hybrid DFT (HSE06) run on Mg2Zn4Se5Te in Cm finished: shortest Mg–neighbor distance in the first coordination shell = 2.545 Å, largest Mg–ligand distance in the first coordination shell = 2.726 Å
hybrid DFT (HSE06) run on alpha-Mg2V2O7 finished: shortest Mg–neighbor distance in the first coordination shell = 2.025 Å, largest Mg–ligand distance in the first coordination shell = 2.184 Å
DFT (r2SCAN) run on Sr2MgGa2As4 in C2/m finished: shortest Mg–neighbor distance in the first coordination shell = 2.767 Å, largest Mg–ligand distance in the first coordination shell = 3.309 Å
DFT (r2SCAN) run on Ti5Mg2 in C2/m finished: shortest Mg–neighbor distance in the first coordination shell = 2.892 Å, largest Mg–ligand distance in the first coordination shell = 3.040 Å